Computed values

Q: What does r2SCAN+rVV10 give for a film of rhombohedral BaTiO3(11-20) on BaAu2O4(110)?
A: The work of separation is 1.29 J/m², the shortest distance across is 1.97 Å and the interface dipole is 0.24 eV.

Task: estimate the r2SCAN with hybrid band edges result for the 4H-SiC/a-Dy0.7Ge0.3O1.65 interface (remark: a learned potential made the glass; this method failed a lab check: barrier for electrons; 4f levels left out).
Answer: electron barrier 0.245 eV

Q: What does r2SCAN meta-GGA give for Pd in place of Co at the interface of CoSi2(001) on Si(001), sevenfold (1.69×10¹⁴ per cm²) (remark: an idealized interface; this method failed its lab check)?
A: The electron barrier is 0.44 eV and the hole barrier is 0.33 eV.

Task: estimate the r2SCAN+rVV10 with HSE06 band edges result for Ni(001) on TiO2(001) (brookite structure).
Answer: electron barrier 0.67 eV
In experiments on Ni on TiO2 (rutile), the Schottky barrier for electrons is 1.1 eV (film, 298 K, effective barrier, thermally grown oxide on Ti, current-voltage).

Q: What does r2SCAN+rVV10 with HSE06 band edges give for an AgYTe2(001)/cubic C(100) stack?
A: The valence offset (film less substrate) is 0.56 eV and the conduction offset (film less substrate) is -3.31 eV.

Q: What does r2SCAN meta-GGA give for the Nb3In/4H-SiC(000-1) interface?
A: The interface energy is 1.18 J/m².

Task: estimate the r2SCAN with HSE06 band edges result for the ZrNi3/6H-SiC(000-1) interface (remark: this method failed its lab check).
Answer: electron barrier 1.63 eV and hole barrier 1.28 eV

Task: estimate the dielectric-dependent PBE0 result for the 1L-MoS2/a-La0.6Lu0.4O1.5 interface (remark: a learned potential made the glass; this method failed its lab check).
Answer: computed insulator gap 5.245 eV

Task: estimate the r2SCAN+rVV10 with HSE06 band edges result for F-43m ZnS(110) on R-3m RbDyS2(10-11) (remark: 4f levels left out).
Answer: valence offset (film less substrate) 0.10 eV and conduction offset (film less substrate) 0.36 eV

Task: estimate the r2SCAN meta-GGA result for W in place of Ti at the interface of C54-TiSi2(111) on Si(001) (1.12×10¹⁴ per cm²) (remark: an idealized interface; this method failed its lab check).
Answer: segregation energy (from the interior of C54-TiSi2) -0.03 eV and shift of the electron barrier (doped less clean) -0.02 eV

Task: estimate the r2SCAN with HSE06 band edges result for the Li/3C-SiC(110) interface (remark: this method failed its lab check).
Answer: electron barrier 0.77 eV and hole barrier 1.46 eV

Task: estimate the r2SCAN with HSE06 band edges result for HfPt3 on AlN(000-1) (remark: this method failed its lab check).
Answer: electron barrier 2.85 eV and hole barrier 2.75 eV

Task: estimate the r2SCAN with HSE06 band edges result for the YPd3/N-terminated diamond(110) interface (remark: this method failed its lab check).
Answer: electron barrier 2.38 eV and hole barrier 2.91 eV

Q: What does r2SCAN+rVV10 with HSE06 band edges give for Fm-3m ThN(110) on I-42d AgAlSe2(101) (remark: this method failed a lab check: a barrier's change between two metals on one substrate)?
A: The electron barrier is 0.56 eV and the hole barrier is 1.75 eV.

Task: estimate the r2SCAN+rVV10 result for a film of Cu2ZnSnSe4(100) on Ca3WO6(001).
Answer: work of separation 0.90 J/m², shortest distance across 1.86 Å and interface dipole 1.88 eV

Task: estimate the r2SCAN+rVV10 with HSE06 band edges result for Pnma GeS(100) on Pnma BiF3(100).
Answer: valence offset (film less substrate) 3.03 eV

Q: What does r2SCAN meta-GGA give for the Zr5Si3/Si(110) interface, with Be segregated at the interface?
A: The interface energy is 0.84 J/m².

Q: What does r2SCAN meta-GGA give for the Ti3Rh5/GaN(0001) interface?
A: The interface energy is 2.08 J/m².

Q: What does r2SCAN with HSE06 band edges give for the interface between crystalline MoScN2 and a-HfO2, interfacial oxygen 7 nm⁻² (remark: a learned potential made the glass; doubtful)?
A: The hole barrier is 3.784 eV.

Task: estimate the r2SCAN meta-GGA result for TiP on Ge(001).
Answer: interface energy 1.79 J/m²

Task: estimate the dielectric-dependent PBE0 result for the GaP/a-Sn0.6Zr0.4O2 interface (remark: a learned potential made the glass; this method failed its lab check).
Answer: computed insulator gap 4.273 eV

Q: What does r2SCAN with HSE06 band edges give for ReO3 on SiGe(110) (remark: this method failed its lab check)?
A: The electron barrier is 0.88 eV and the hole barrier is 0.16 eV.

Q: What does HSE06+SOC give for Zn0.9375Cd0.0625S0.375Se0.625/GaAs on GaAs(110) (remark: this method failed a lab check: barrier for electrons)?
A: The electron barrier from the first layer into the second is 0.031 eV.

Q: What does r2SCAN+rVV10 give for a vertical HfSSe/PtTeS heterostructure of monolayers?
A: The binding energy is 14.61 meV/Å², the spacing is 3.328 Å and the interface dipole is -0.105 eV.

Q: What does r2SCAN+rVV10 give for Co(0001) bonded to HfO2(001) (baddeleyite type)?
A: The spacing is 1.48 Å.

Task: estimate the HSE06 hybrid DFT result for Al-doped TiGe2(010)/Ge(001) interface (Al on Ge site) (areal density 1.24 × 10¹⁴ cm⁻²) (remark: an idealized interface; the same calculation in r2SCAN failed its lab check).
Answer: electron barrier 0.70 eV and hole barrier 0.05 eV

Task: estimate the r2SCAN with hybrid band edges, after melting in r2SCAN result for the Si/a-La0.7Si0.3O1.65 interface (remark: this method failed its lab check).
Answer: electron barrier 2.046 eV and hole barrier 2.876 eV

Task: estimate the r2SCAN+rVV10 with HSE06 band edges result for a Ba3P2O8(0001)/SiO2(101) [P41212] stack.
Answer: valence offset (film less substrate) 3.54 eV and conduction offset (film less substrate) 3.04 eV

Q: What does r2SCAN+rVV10 give for Fdd2 Y3Ge5(001) on Pm-3m BaZrO3(100) (remark: this method failed a lab check: work of separation)?
A: The work of separation is 1.24 J/m².

Q: What does r2SCAN meta-GGA give for crystalline Zr3MoC4 on amorphous Al2O3 with 2 O/nm² between them (remark: a learned potential made the glass)?
A: The work function of the parted electrode is 4.528 eV and the unrelaxed work of separation is 3.438 J/m².

Task: estimate the r2SCAN with HSE06 band edges result for the Mo2S3/3C-SiC(110) interface (remark: this method failed its lab check).
Answer: electron barrier 0.21 eV and hole barrier 2.01 eV

Task: estimate the r2SCAN+rVV10 result for a cubic CdS(100)/cubic CdSe(100) stack, coincidence cell 4 (remark: this method missed its lab check).
Answer: conduction offset (film less substrate) 0.16 eV